[r2SCAN meta-GGA] Mg5Rh4Ag (space group P4/mmm, no. 123): plasma energy = 5.45 eV, Fermi velocity v_F (rms) = 6.77 ×10⁵ m/s, electrical resistivity times electron MFP = 11.7 ×10⁻¹⁶ Ω m², smallest principal plasma frequency = 4.88 eV, highest plasma frequency ω_p in any direction = 5.72 eV, product of resistivity and electron mean free path along the most favourable axis = 10.2 ×10⁻¹⁶ Ω m²
[r2SCAN meta-GGA] Sr2InGa3 (space group Fmmm): plasma energy = 3.56 eV, Fermi velocity v_F (rms) = 5.62 ×10⁵ m/s, electrical resistivity times electron MFP = 23.4 ×10⁻¹⁶ Ω m², smallest principal plasma frequency = 2.79 eV, highest plasma frequency ω_p in any direction = 3.90 eV, product of resistivity and electron mean free path along the most favourable axis = 20.0 ×10⁻¹⁶ Ω m²
[r2SCAN+rVV10] Cs3Pu3SbS8 (space group R-3m, no. 166): plasma energy = 0.28 eV, Fermi velocity v_F (rms) = 0.35 ×10⁵ m/s, electrical resistivity times electron MFP = 302 ×10⁻¹⁶ Ω m², smallest principal plasma frequency = 0.06 eV, highest plasma frequency ω_p in any direction = 0.34 eV, product of resistivity and electron mean free path along the most favourable axis = 215 ×10⁻¹⁶ Ω m²
[r2SCAN+U] SrAcCoO4 (space group Ama2, no. 40): plasma energy = 1.79 eV, Fermi velocity v_F (rms) = 3.88 ×10⁵ m/s, electrical resistivity times electron MFP = 64.4 ×10⁻¹⁶ Ω m², smallest principal plasma frequency = 0.65 eV, highest plasma frequency ω_p in any direction = 2.18 eV, product of resistivity and electron mean free path along the most favourable axis = 44.4 ×10⁻¹⁶ Ω m²
[r2SCAN meta-GGA] La2Pd3PtAl4 (space group P-4m2, no. 115): plasma energy = 4.23 eV, Fermi velocity v_F (rms) = 4.24 ×10⁵ m/s, electrical resistivity times electron MFP = 12.7 ×10⁻¹⁶ Ω m², smallest principal plasma frequency = 2.77 eV, highest plasma frequency ω_p in any direction = 4.80 eV, product of resistivity and electron mean free path along the most favourable axis = 9.70 ×10⁻¹⁶ Ω m²
[r2SCAN meta-GGA] Ni13Cu3 (space group Amm2, no. 38): plasma energy = 5.78 eV, Fermi velocity v_F (rms) = 3.32 ×10⁵ m/s, electrical resistivity times electron MFP = 8.15 ×10⁻¹⁶ Ω m², smallest principal plasma frequency = 5.70 eV, highest plasma frequency ω_p in any direction = 5.84 eV, product of resistivity and electron mean free path along the most favourable axis = 7.69 ×10⁻¹⁶ Ω m²
[r2SCAN meta-GGA] La2LuSi2 (space group P4/mbm, no. 127): plasma energy = 2.37 eV, Fermi velocity v_F (rms) = 2.83 ×10⁵ m/s, electrical resistivity times electron MFP = 26.6 ×10⁻¹⁶ Ω m², smallest principal plasma frequency = 2.35 eV, highest plasma frequency ω_p in any direction = 2.41 eV, product of resistivity and electron mean free path along the most favourable axis = 25.7 ×10⁻¹⁶ Ω m²
[r2SCAN meta-GGA] Tb5Tl3 (space group I4/mcm): plasma energy = 1.92 eV, Fermi velocity v_F (rms) = 2.85 ×10⁵ m/s, electrical resistivity times electron MFP = 44.7 ×10⁻¹⁶ Ω m², smallest principal plasma frequency = 1.34 eV, highest plasma frequency ω_p in any direction = 2.73 eV, product of resistivity and electron mean free path along the most favourable axis = 26.2 ×10⁻¹⁶ Ω m²
[r2SCAN meta-GGA] FeNi4Pt3 (space group Immm): plasma energy = 5.09 eV, Fermi velocity v_F (rms) = 3.87 ×10⁵ m/s, electrical resistivity times electron MFP = 10.1 ×10⁻¹⁶ Ω m², smallest principal plasma frequency = 4.71 eV, highest plasma frequency ω_p in any direction = 5.51 eV, product of resistivity and electron mean free path along the most favourable axis = 8.57 ×10⁻¹⁶ Ω m²
[r2SCAN meta-GGA] Y3AgC (space group Pnma): plasma energy = 1.82 eV, Fermi velocity v_F (rms) = 2.26 ×10⁵ m/s, electrical resistivity times electron MFP = 36.4 ×10⁻¹⁶ Ω m², smallest principal plasma frequency = 1.54 eV, highest plasma frequency ω_p in any direction = 2.28 eV, product of resistivity and electron mean free path along the most favourable axis = 25.6 ×10⁻¹⁶ Ω m²
[r2SCAN+rVV10] Na2CeSnBr8 (space group P2/m, no. 10): plasma energy = 1.26 eV, Fermi velocity v_F (rms) = 1.43 ×10⁵ m/s, electrical resistivity times electron MFP = 75.1 ×10⁻¹⁶ Ω m², smallest principal plasma frequency = 0.16 eV, highest plasma frequency ω_p in any direction = 2.00 eV, product of resistivity and electron mean free path along the most favourable axis = 30.6 ×10⁻¹⁶ Ω m²
[r2SCAN meta-GGA] Pd4PtAu7 (space group P-3m1, no. 164): plasma energy = 6.08 eV, Fermi velocity v_F (rms) = 6.88 ×10⁵ m/s, electrical resistivity times electron MFP = 10.2 ×10⁻¹⁶ Ω m², smallest principal plasma frequency = 5.77 eV, highest plasma frequency ω_p in any direction = 6.23 eV, product of resistivity and electron mean free path along the most favourable axis = 8.81 ×10⁻¹⁶ Ω m²